DFT results

CaCd2As2 (P-3m1) was studied in HSE06@PBE, where its calculated band gap equals 0.8 eV.

Co6Nb7 mu phase (+1% equibiaxial strain in (0001)) was studied in DFT-PBEsol, where its strain along the (0001) plane normal equals -0.801 %.